{"compound": "normal spinel magnesium aluminium oxide", "system": "Bi at the Mg position", "method": "DD-RSH-CAM", "PL band width W(300 K) for electron capture by the +2 state [eV]": 0.80}
{"compound": "Zn4SeS3", "space_group": "P-43m, #215", "system": "C interstitial, ordered phase of the alloy", "method": "hybrid DFT (HSE06)", "remark": "a lower state may be missing; this method missed its lab check on levels", "PL band width W(300 K) for electron capture by the +1 state [eV]": 0.46}
{"compound": "zinc-blende CdTe", "space_group": "F-43m", "system": "Si on Cd's site", "method": "hybrid DFT (HSE06)", "remark": "a charge may not be stable", "free-to-bound emission linewidth at 300 K (hole capture in charge state +1) [eV]": 0.37}
{"compound": "MgZn3Se4", "space_group": "P-43m", "system": "Sb on Zn's site, an ordered alloy", "method": "hybrid DFT (HSE06)", "free-to-bound emission linewidth at 300 K (hole capture in charge state 0) [eV]": 0.48}
{"compound": "bixbyite scandium sesquioxide", "system": "Ta interstitial", "method": "DD-RSH-CAM", "remark": "a lower state may be missing; an unsure finite-size correction; this method missed its lab check on levels", "PL band width W(300 K) for electron capture by the +5 state [eV]": 0.73}
{"compound": "tetragonal barium metatitanate", "space_group": "P4mm, #99", "system": "Ag interstitial", "method": "hybrid DFT (HSE06)", "remark": "the perfect host is probably unstable at 0 K; a lower state may be missing; this method missed its lab check on levels", "free-to-bound emission linewidth at 300 K (hole capture in charge state +1) [eV]": 0.64}
{"compound": "InAlP2", "space_group": "P-4m2, #115", "system": "Ge at the P position", "method": "DD-RSH-CAM", "remark": "this method missed its lab check on levels", "PL band width W(300 K) for electron capture by the 0 state [eV]": 0.31}
{"compound": "inverse spinel dizinc stannate", "space_group": "P4122, #91", "system": "Sr at the Zn position, at the 4c position, 4 × O at ⟨d⟩ = 1.99 Å", "method": "DD-RSH-CAM", "PL band width W(300 K) for electron capture by the +1 state [eV]": 0.65}
{"compound": "Al7BN8", "space_group": "Cm, #8", "system": "Ti interstitial, ordered phase of the alloy", "method": "DD-RSH-CAM", "remark": "a lower state may be missing; the guest may have taken a host atom's site; this method missed its lab check on levels", "free-to-bound emission linewidth at 300 K (hole capture in charge state +1) [eV]": 0.65}
{"compound": "Ge4SeS3", "space_group": "P-1, #2", "system": "Si at the Se position, ordered phase of the alloy", "method": "hybrid DFT (HSE06)", "remark": "not converged with the cell's size; a charge may not be stable", "PL band width W(300 K) for electron capture by the -1 state [eV]": 0.29}
{"compound": "Y3Al5O12 garnet", "system": "Bi at the Y position", "method": "DD-RSH-CAM", "remark": "a charge may not be stable", "PL band width W(300 K) for electron capture by the +1 state [eV]": 0.72}
{"compound": "luzonite-type Ga3AlAs4", "system": "N interstitial, ordered phase of the alloy", "method": "DD-RSH-CAM", "remark": "a lower state may be missing; this method missed its lab check on levels", "PL band width W(300 K) for electron capture by the 0 state [eV]": 0.40}
{"compound": "ζ-diniobium pentoxide", "system": "K at the Nb position", "method": "DD-RSH-CAM", "free-to-bound emission linewidth at 300 K (hole capture in charge state -2) [eV]": 0.85}
{"compound": "Mg3CdTe4", "space_group": "P-43m, #215", "system": "Fe at the Mg position, ordered phase of the alloy", "method": "DD-RSH-CAM", "remark": "this method missed its lab check on levels", "PL band width W(300 K) for electron capture by the +1 state [eV]": 0.29}
{"compound": "cubic zinc monosulfide", "system": "Pb at the Zn position", "method": "hybrid DFT (HSE06)", "PL band width W(300 K) for electron capture by the +1 state [eV]": 0.39}
{"compound": "B-ditantalum pentoxide", "space_group": "C2/c, #15", "system": "Fe at the Ta position", "method": "DD-RSH-CAM", "remark": "this method missed its lab check on levels", "PL band width W(300 K) for electron capture by the -1 state [eV]": 0.81}
{"compound": "Al8SbAs7", "space_group": "F-43m, #216", "system": "N interstitial, ordered phase of the alloy", "method": "DD-RSH-CAM", "remark": "a lower state may be missing; a charge may not be stable; this method missed its lab check on levels", "free-to-bound emission linewidth at 300 K (hole capture in charge state -1) [eV]": 0.37}
{"compound": "MgZnO2", "space_group": "Pmc21", "system": "Cd on Mg's site, an ordered alloy", "method": "DD-RSH-CAM", "PL band width W(300 K) for electron capture by the +1 state [eV]": 0.67}
{"compound": "ferroelectric lithium metatantalate", "system": "Ni at the Ta position", "method": "hybrid DFT (HSE06)", "remark": "a charge may not be stable; this method missed its lab check on levels", "PL band width W(300 K) for electron capture by the -2 state [eV]": 0.80}
{"compound": "ZrSiO4", "space_group": "I41/amd", "system": "Cr on Si's site", "method": "hybrid DFT (HSE06)", "remark": "this method missed its lab check on levels", "free-to-bound emission linewidth at 300 K (hole capture in charge state -1) [eV]": 0.80}
{"compound": "hafnium zirconate (HfZrO4)", "space_group": "Cmmm, #65", "system": "Rh at the Hf position", "method": "hybrid DFT (HSE06)", "PL band width W(300 K) for electron capture by the 0 state [eV]": 0.64}
{"compound": "tetragonal lead(II) titanate", "space_group": "P4mm, #99", "system": "Pd interstitial", "method": "DD-RSH-CAM", "remark": "a lower state may be missing; this method missed its lab check on levels", "free-to-bound emission linewidth at 300 K (hole capture in charge state +1) [eV]": 0.72}
{"compound": "InAl3As4", "space_group": "P-43m, #215", "system": "Ca at the In position, ordered phase of the alloy", "method": "hybrid DFT (HSE06)", "remark": "not converged with the cell's size; not checked against measurements", "PL band width W(300 K) for electron capture by the 0 state [eV]": 0.29}
{"compound": "cubic strontium titanium trioxide", "system": "Ir at the Sr position", "method": "DD-RSH-CAM", "PL band width W(300 K) for electron capture by the +2 state [eV]": 0.66}
{"compound": "ferroelectric lithium metaniobate", "space_group": "R3c, #161", "system": "Rh at the Li position", "method": "DD-RSH-CAM", "PL band width W(300 K) for electron capture by the +3 state [eV]": 0.68}